Simulation summary

orthorhombic Li$_2$O$_4$SiZn [Pmn2$_1$] was studied in r2SCAN+U, where its G equals 53 GPa and its tensile modulus equals 135 GPa.
Within HSEsol, triclinic In$_5$Sb$_3$SnTe [P1] is found to have a theoretical bandgap of 0.34 eV.
Within r2SCAN, the (110) surface of Sc2V3Si4 [P21/c] is found to have a surface energy per unit area of 2.16 J/m2.
Within r2SCAN, tetragonal Au$_3$Ta [I4/mmm] is found to have a Fermi velocity (RMS average) of 5.99 10⁵ m/s, an ω$_p$ (E ∥ a) of 4.40 eV, an ω$_p$ (E ∥ b) of 4.40 eV and a Drude plasma frequency for E ∥ c of 4.32 eV.
Within r2SCAN+U, monoclinic Ba$_3$Cu$_2$O$_{10}$PtY$_2$ [C2/m] is found to have a theoretical smallest valence-to-conduction band separation at the same k-point of 1.85 eV and a theoretical band gap with SOC of 1.68 eV.
Ta2GaC MAX phase [P63/mmc] was studied in Eliashberg theory (on r2SCAN's linear response, with PBEsol's spin-orbit correction), where its λ × mean-squared phonon energy from r2SCAN (SOC correction included, if any) equals 510 meV² and its ω$_{log}$ (r2SCAN, with any SOC correction) equals 18.6 meV.
Within r2SCAN, the (012) surface of orthorhombic In$_6$LaNi$_3$ [Pmmn] (ISPIN = 1) is found to have an E$_{vac}$ − E$_F$ of 4.05 eV.
triclinic Cu$_3$O$_{14}$V$_4$Zn [P1] (gap: HSE06, wavelength: 589, thickness: 500) was studied in an independent-particle absorption spectrum (r2SCAN+U, shifted to HSE06's gap), where its theoretical absorption onset relative to the band gap equals 0.30 eV, its n(589 nm) equals 2.13 and its optical anisotropy Δn (589 nm) equals 0.207.
monoclinic La$_3$O$_{10}$Re$_2$ [C2/m] was studied in r2SCAN, where its G equals 57 GPa and its tensile modulus equals 150 GPa.
The (101) surface of orthorhombic CaMg$_4$Zn [Pmma] was studied in PBEsol, where its surface energy per unit area equals 0.79 J/m2.
Within HSE06, monoclinic O$_7$SbSc$_3$ [P2$_1$] is found to have a theoretical smallest valence-to-conduction band separation at the same k-point of 5.68 eV, a ρ of 4.83 g/cc and an energy relative to the most stable decomposition products of 57 meV atom⁻¹.
rhombohedral Mg$_3$Rh$_4$Sb [R$\bar{3}$m] was studied in r2SCAN, where its K$_0$ equals 147 GPa.
Within perturbation theory (r2SCAN), rhombohedral Ca$_3$Se$_4$Sn [R$\bar{3}$m] (temperature: 600, bands: hse06, carriers: electrons, doping: 19) is found to have a high-frequency dielectric constant ε$_∞$ used in the AMSET calculation of 6.7.
cubic Ru$_2$ScZr [Fm$\bar{3}$m] was studied in r2SCAN, for the best-conducting or the mean polarisation (remark: above a zero of ε1 at 1.22 eV that is too damped to count), where its E$_{pl}$ of the lowest plasmon mode (best-conducting or average polarization) equals 11.71 eV.
Within r2SCAN, the (321) surface of TaMo4 [I4/m] is found to have an E$_{vac}$ − E$_F$ of 4.14 eV.
Hf3SnO8 [P-1] (temperature: 300) was studied in Boltzmann equation in r2SCAN, where its average lattice thermal conductivity at 300 K from the Boltzmann transport equation with r2SCAN equals 6.13 W/(m·K), its smallest principal value of the lattice thermal conductivity tensor at 300 K calculated with the r²SCAN functional equals 5.40 W/(m·K), its ratio of the largest to the smallest principal lattice thermal conductivity at 300 K calculated with r2SCAN equals 1.24, its mean relative phonon linewidth at 300 K (r2SCAN) equals 2.0 % and its proportion of κ$_L$ due to wave-like phonon tunnelling at 300 K (Boltzmann equation, r2SCAN) equals 10.00 %.